| Formula | Space group | Method | Result |
|---|---|---|---|
| monoclinic Zr₄TeSSe₆ | Pm | r²SCAN+D3(BJ) | average distance d_avg from S to the 3 nearest atoms 2.569 Å; average distance d_avg from Te to the 3 nearest atoms 2.897 Å |
| monoclinic Hf₂TiSnTe₂S₆ | Pm | r²SCAN+D3(BJ) | average distance d_avg from S to the 3 nearest atoms 2.527 Å; average distance d_avg from Te to the 3 nearest atoms 2.865 Å |
| NaLiV2Se3S | C2/m | HSE06 hybrid DFT | average distance d_avg from S to the 3 nearest atoms 2.383 Å; average distance d_avg from Se to the 3 nearest atoms 2.482 Å |